r2SCAN run on C in Si(001) in the presence of Bi (Δμ = −0.89 eV) finished: surface free energy γs = 1.40 J m⁻², mean surface stress ⟨f⟩ = 0.0767 N/m, chemical-potential margin to the nearest phase boundary = 0.095 eV, energy of the segregated relative to the unsegregated state = -0.395 eV
HSE (33% exact exchange) with PBEsol spin-orbit shift run on ZnTe grown at 700 °C and anion share 0.5 with P and S doping concentrations of 10^17.5 and 10^17.5 cm⁻³ finished: acceptor level EA = 0.0447 eV